DFT results

* solid Sn(C10H20NO3)(OtBu) (C10H20NO3 has SMILES CC(C)([O-])CN(CC[O-])CC(C)(C)[O-]), molecular crystal, SG P21/c, 8 f.u./primitive cell: rev-vdW-DF2 (remark: this method missed its lab check on differences between like compounds; this functional's sublimation energies depend on the pseudopotentials) static sublimation energy without vibrational contributions 130.5 kJ/mol, Δ_subH at 298 K (approximated by static Δ_subE − 2RT) 125.6 kJ/mol, energy required to separate the crystal into isolated molecules frozen at their crystal geometry 137.9 kJ/mol, negative of the intramolecular strain energy in the crystal -7.4 kJ/mol